Simulation summary

We ran HSE06 on MnAl2O5 in Cmcm and found that its E (HSE06) is 309 GPa, its shear modulus (HSE06) is 123 GPa, its bulk modulus calculated with the HSE06 hybrid functional is 212 GPa and its highest single-crystal Young's modulus over all directions (Y_max) is 366 GPa. When B1 O4 Ta1 in I4_1/a is calculated with HSE06, the E (HSE06) is 424 GPa, the shear modulus (HSE06) is 165 GPa and the B is 330 GPa. When Be3(BO3)(CO3)(OH) in P21 is calculated with HSE06, the E (HSE06) is 114 GPa, the shear modulus (HSE06) is 46 GPa, the bulk modulus calculated with the HSE06 hybrid functional is 75 GPa and the E/ρ is 59.3 GPa cm³/g. When Cl1 Fe1 Li1 Mo1 O4 in P2_1/m is calculated with HSE06, the E (HSE06) is 63 GPa, the shear modulus (HSE06) is 24 GPa and the B is 56 GPa.